Compound & Symmetry & Case & Functional & Result \\
\hline
monoclinic Ga7Cu2Y3 & C2/m & aluminum atom occupying a gallium lattice site (7-fold site), 1 in 21 & GGA-PBEsol & substitutional energy 0.00 eV \\
cubic MoV(110) surface & Fd-3m & 4.3 Å film & GGA-PBEsol & electronic density of states near the Fermi level (within about 0.2 eV) 1.550 states/eV per atom \\
triclinic HgAg2Se2 & P-1 & - & DD-PBE0 & calculated largest eigenvalue gap in the neighborhood of the Fermi level 1.367 eV; calculated energy of the lowest unoccupied state relative to the highest occupied state 1.367 eV \\
monoclinic ScY2LaP4 & P2/m & neutral scandium self-interstitial, 32-atom cell & AM05 & electronic density of states near the Fermi level (within about 0.4 eV) 0.259 states/eV per atom \\